Calculated properties

compound, symmetry, functional, result
Ag7Sn2Zn2, "Cm, No. 8", r²SCAN, mean atoms-in-molecules (AIM) charge on Ag -0.12 e; mean atoms-in-molecules (AIM) charge on Zn 0.25 e; mean atoms-in-molecules (AIM) charge on Sn 0.18 e
In20Ni11Tb4, "C2/m, No. 12", r²SCAN, mean atoms-in-molecules (AIM) charge on Tb 1.47 e; mean atoms-in-molecules (AIM) charge on Ni -0.58 e; mean atoms-in-molecules (AIM) charge on In 0.02 e
Ba2NbWO6, Fm-3m, r2SCAN+U, mean atoms-in-molecules (AIM) charge on Ba 1.58 e; mean atoms-in-molecules (AIM) charge on Nb 2.76 e; mean atoms-in-molecules (AIM) charge on W 2.13 e; mean atoms-in-molecules (AIM) charge on O -1.34 e
AuCu2Ga, "Pmmn, No. 59", r²SCAN, mean atoms-in-molecules (AIM) charge on Cu 0.12 e; mean atoms-in-molecules (AIM) charge on Au -0.72 e; mean atoms-in-molecules (AIM) charge on Ga 0.48 e
ZrCu, Pm-3m, r²SCAN, mean atoms-in-molecules (AIM) charge on Zr 1.25 e; mean atoms-in-molecules (AIM) charge on Cu -1.25 e
Fe2Pd5V, "Pbam, No. 55", r²SCAN, mean atoms-in-molecules (AIM) charge on V 1.13 e; mean atoms-in-molecules (AIM) charge on Fe 0.62 e; mean atoms-in-molecules (AIM) charge on Pd -0.47 e
B2MgO16S4, "C2/c, No. 15", r²SCAN, mean atoms-in-molecules (AIM) charge on Mg 1.81 e; mean atoms-in-molecules (AIM) charge on B 2.46 e; mean atoms-in-molecules (AIM) charge on S 4.10 e; mean atoms-in-molecules (AIM) charge on O -1.45 e
NiScF6, R-3, r2SCAN+U, mean atoms-in-molecules (AIM) charge on Ni 1.95 e; mean atoms-in-molecules (AIM) charge on Sc 2.28 e; mean atoms-in-molecules (AIM) charge on F -0.71 e
TiNbAuZn, Pmmm, r²SCAN, mean atoms-in-molecules (AIM) charge on Ti 1.23 e; mean atoms-in-molecules (AIM) charge on Nb 0.60 e; mean atoms-in-molecules (AIM) charge on Au -1.54 e; mean atoms-in-molecules (AIM) charge on Zn -0.29 e
GdCmS3, Pnma, r²SCAN, mean atoms-in-molecules (AIM) charge on Gd 1.92 e; mean net atomic charge of curium from Bader analysis 1.86 e; mean atoms-in-molecules (AIM) charge on S -1.26 e
NpCl3, P63/m, r2SCAN+U, mean atoms-in-molecules (AIM) charge on Np 2.13 e; mean atoms-in-molecules (AIM) charge on Cl -0.71 e
Ca5ClO12V3 apatite, -, r²SCAN, mean atoms-in-molecules (AIM) charge on Ca 1.64 e; mean atoms-in-molecules (AIM) charge on V 2.24 e; mean atoms-in-molecules (AIM) charge on O -1.17 e; mean atoms-in-molecules (AIM) charge on Cl -0.84 e
AgCa2Zn3, "Cm, No. 8", r²SCAN, mean atoms-in-molecules (AIM) charge on Ca 1.37 e; mean atoms-in-molecules (AIM) charge on Ag -0.97 e; mean atoms-in-molecules (AIM) charge on Zn -0.59 e
C12H9N3O2S, "P-1, No. 2", r2SCAN+rVV10, mean atoms-in-molecules (AIM) charge on C 0.33 e; mean atoms-in-molecules (AIM) charge on H 0.13 e; mean atoms-in-molecules (AIM) charge on O -1.13 e; mean atoms-in-molecules (AIM) charge on N -0.98 e; mean atoms-in-molecules (AIM) charge on S 0.10 e
C22H30Cl4N8Pd, P-1, r2SCAN+rVV10, mean atoms-in-molecules (AIM) charge on Pd 0.65 e; mean atoms-in-molecules (AIM) charge on C 0.42 e; mean atoms-in-molecules (AIM) charge on N -1.34 e; mean atoms-in-molecules (AIM) charge on H 0.10 e; mean atoms-in-molecules (AIM) charge on Cl -0.57 e
AlNScY2, "P4/mmm, No. 123", r²SCAN, mean atoms-in-molecules (AIM) charge on Y 1.49 e; mean atoms-in-molecules (AIM) charge on Sc 1.41 e; mean atoms-in-molecules (AIM) charge on Al -2.31 e; mean atoms-in-molecules (AIM) charge on N -2.08 e
Ag2Ga8Zn3, "Cmmm, No. 65", r²SCAN, mean atoms-in-molecules (AIM) charge on Ag -0.37 e; mean atoms-in-molecules (AIM) charge on Zn 0.00 e; mean atoms-in-molecules (AIM) charge on Ga 0.09 e
CuPd14Sb, "Amm2, No. 38", r²SCAN, mean atoms-in-molecules (AIM) charge on Pd -0.07 e; mean atoms-in-molecules (AIM) charge on Cu 0.28 e; mean atoms-in-molecules (AIM) charge on Sb 0.71 e
CoFe4Ni, "C2/m, No. 12", r²SCAN, mean atoms-in-molecules (AIM) charge on Fe 0.16 e; mean atoms-in-molecules (AIM) charge on Co -0.23 e; mean atoms-in-molecules (AIM) charge on Ni -0.41 e
KReBr6, C2/c, r2SCAN+rVV10, mean atoms-in-molecules (AIM) charge on K 0.85 e; mean atoms-in-molecules (AIM) charge on Re 1.57 e; mean atoms-in-molecules (AIM) charge on Br -0.40 e
Ag2P2S11Ti2, "Pnma, No. 62", r2SCAN+rVV10, mean atoms-in-molecules (AIM) charge on Ag 0.51 e; mean atoms-in-molecules (AIM) charge on Ti 1.80 e; mean atoms-in-molecules (AIM) charge on P 1.57 e; mean atoms-in-molecules (AIM) charge on S -0.71 e
AlAu2Ni, "P4/mmm, No. 123", r²SCAN, mean atoms-in-molecules (AIM) charge on Au -1.02 e; mean atoms-in-molecules (AIM) charge on Ni 0.14 e; mean atoms-in-molecules (AIM) charge on Al 1.89 e
MgNi6Si4, P-6m2, r²SCAN, mean atoms-in-molecules (AIM) charge on Mg 1.67 e; mean atoms-in-molecules (AIM) charge on Ni -0.43 e; mean atoms-in-molecules (AIM) charge on Si 0.23 e
Ca3ZnSn2, Pnma, r²SCAN, mean atoms-in-molecules (AIM) charge on Ca 1.36 e; mean atoms-in-molecules (AIM) charge on Zn -0.55 e; mean atoms-in-molecules (AIM) charge on Sn -1.77 e